Simulation summary

[DFT-LDA] ScB2N3 (space group C2/m), (100) facet, 15.9 Å thick film (remark: doubtful: it includes the strain energy of another functional's geometry): specific surface energy = 0.53 J/m²
[GGA-PBEsol] PtNiAl2 (space group Pmmm), (110) facet, 6.4 Å thick film (remark: doubtful: it includes the strain energy of another functional's geometry): specific surface energy = 1.69 J/m²
[PET-MAD-S 1.6 (machine-learned potential)] HfSiC2 (space group R3m), (11-20) surface, 6.6 Å film: specific surface energy = 1.69 J/m²
[GGA-PBEsol] InGaNSb (space group R3m), (11-20) facet, 3.9 Å thick film: specific surface energy = 0.32 J/m²
[PET-OMAD-S+D3(BJ) (machine-learned potential)] 2H-ZnS, (10-10) facet, 6.6 Å thick film: specific surface energy = 0.72 J/m²
[revPBE] CoNiGeSi (space group P21), (100) facet, 4.5 Å thick film (remark: doubtful: it includes the strain energy of another functional's geometry): specific surface energy = 0.88 J/m²
[DFT-LDA] InAlNSb (space group P3m1), (11-20) surface, 7.8 Å film (remark: doubtful: it includes the strain energy of another functional's geometry): specific surface energy = 0.30 J/m²
[GGA-PBE] Re (space group P63/mmc), (10-11) facet, 8.7 Å thick film: specific surface energy = 3.17 J/m²
[MEAM (force field)] Pt2Mo-type VNi2 (space group Immm), (110) facet, 8.1 Å thick film: specific surface energy = 2.00 J/m²
[DFT-LDA] SrPd2P2 (space group I4/mmm), (100) facet, 6.3 Å thick film (remark: doubtful: it includes the strain energy of another functional's geometry): specific surface energy = 1.12 J/m²
[GGA-PBEsol] L12 TaCo3, (111) facet, 6.2 Å thick film: specific surface energy = 3.13 J/m²
[r2SCAN meta-GGA] zinc-blende GaP (space group F-43m), (110) surface, 9.6 Å film (remark: doubtful: it includes the strain energy of another functional's geometry): specific surface energy = 0.91 J/m² [experiment: surface energy 1.9 J/m² (zinc-blende, (110) face)]
[PET-MAD-S 1.6+D3(BJ) (machine-learned potential)] BiSb (space group R3m), (11-20) facet, 8.8 Å thick film: specific surface energy = 0.50 J/m²
[PET-OMat-S (machine-learned potential)] fluorite-type CoSi2, (110) facet, 11.4 Å thick film: specific surface energy = 1.64 J/m²
[SevenNet-l3i5 (machine-learned potential)] BeNi (space group Pm-3m), (110) facet, 7.3 Å thick film: specific surface energy = 2.23 J/m²
[r2SCAN meta-GGA] AlBSb2 (space group R3m), (11-20) facet, 8.0 Å thick film: specific surface energy = 0.53 J/m²
[PET-MAD-S 1.6+D3(BJ) (machine-learned potential)] GaAlO3 (space group R-3), (0001) facet, 8.8 Å thick film: specific surface energy = 1.47 J/m²
[GGA-PBE] In (space group Fm-3m), (110) facet, 11.8 Å thick film: specific surface energy = 0.40 J/m² [experiment: In (phase not stated): mean surface energy 0.674 J/m² (high temperature, printed temperature unit doubtful)]
[GGA-PBE] MnP-type CoAs, (010) facet, 7.0 Å thick film: specific surface energy = 1.23 J/m²
[PET-OMAD-S (machine-learned potential)] TiCu2Al (space group P4mm), (110) facet, 4.1 Å thick film: specific surface energy = 1.69 J/m²
[PET-OMAD-S+D3(BJ) (machine-learned potential)] Ag3PS4 (space group Pmn21), (100) facet, 3.8 Å thick film: specific surface energy = 0.76 J/m²
[GGA-PBEsol] PtPd5Si3 (space group Amm2), (010) facet, 5.6 Å thick film: specific surface energy = 1.77 J/m²
[GGA-PBEsol] CeZnSbO (space group P4/nmm), (100) facet, 4.1 Å thick film: specific surface energy = 0.72 J/m²
[GGA-PBE] CdCuSe2 (space group R3m), (11-20) facet, 4.0 Å thick film (remark: doubtful: it includes the strain energy of another functional's geometry): specific surface energy = 0.22 J/m²
[GGA-PBEsol] Mg2Zn4S3Te3 (space group Cm), (010) facet, 12.4 Å thick film: specific surface energy = 0.18 J/m²
[PET-OMAD-S (machine-learned potential)] B2 TiRu (space group Pm-3m), (110) facet, 6.5 Å thick film: specific surface energy = 2.66 J/m²
[MACE-MPA-0 (machine-learned potential)] InAl2AsSb2 (space group I-4m2), (100) facet, 6.4 Å thick film: specific surface energy = 0.45 J/m²
[DFT-LDA] PbF2 (space group Fm-3m), (111) surface, 3.4 Å film (remark: doubtful: it includes the strain energy of another functional's geometry): specific surface energy = 0.47 J/m²
[GGA-PBEsol] delafossite CuGaO2, (11-20) facet, 8.9 Å thick film: specific surface energy = 1.09 J/m²
[RPBE] 6R-CaSi2 (space group R-3m), (11-20) surface, 7.7 Å film (remark: doubtful: it includes the strain energy of another functional's geometry): specific surface energy = 0.83 J/m²
[GGA-PBE] CsCdBr3 (space group P63/mmc), (10-10) facet, 13.2 Å thick film: specific surface energy = 0.08 J/m²
[GGA-PBE] MoP (space group P63/mmc), (10-10) facet, 11.1 Å thick film (remark: doubtful: it includes the strain energy of another functional's geometry): specific surface energy = 1.40 J/m²